First-principles data

When Ga3InS4 (#64) is calculated with HSE06 hybrid DFT, the calculated direct band gap is 2.22 eV.
When CaAl9Bi2Sb7Te (R3m) is calculated with HSE06 hybrid DFT, the calculated direct band gap is 0.79 eV.
When ZrW2N4 (Cc) is calculated with HSE06 hybrid DFT, the calculated direct band gap is 1.57 eV.
When BiNiCoZr2BaSb2 (#156) is calculated with HSE06 hybrid DFT, the calculated direct band gap is 0.83 eV.